crystal	symmetry	functional	result
La3Cu4Ge4	Immm, orthorhombic	r2SCAN	average Bader volume per La atom 22.3 Å^3; average Bader volume per Cu atom 16.5 Å^3; average Bader volume per Ge atom 22.4 Å^3
YMgScS4	Imma	r2SCAN	average Bader volume per Y atom 14.1 Å^3; average Bader volume per Mg atom 6.7 Å^3; average Bader volume per Sc atom 10.2 Å^3; average Bader volume per S atom 32.7 Å^3
PtAuAl2	P4mm, tetragonal	r2SCAN	average Bader volume per Pt atom 26.0 Å^3; average Bader volume per Au atom 25.1 Å^3; average Bader volume per Al atom 6.0 Å^3
Ra2PuN3	Cmcm, orthorhombic	r2SCAN	average Bader volume per Ra atom 30.3 Å^3; average Bader volume per Pu atom 21.7 Å^3; average Bader volume per N atom 17.3 Å^3